{"formula": "YAG (YAG)", "sg": "Ia-3d", "case": "Nb(Y)", "xc": "r²SCAN with HSE06 band edges", "remark": "less sure for a partly filled d or f shell; the carriers may be the host's own; a charge may not be stable; the host's gap may be too narrow", "transition level ε(0/−) measured from the VBM [eV]": 5.94, "transition level ε(0/−) measured down from the CBM [eV]": 0.32}
{"formula": "rhombohedral germanium telluride", "case": "Naᵢ", "xc": "HSE06 + a hydrogenic model with r²SCAN's band mass", "remark": "a lower state may be missing; spin-orbit coupling matters here, and is left out; this method missed its lab check", "transition level ε(+/0) measured from the VBM [eV]": 0.72, "transition level ε(+/0) measured down from the CBM [eV]": 0.00}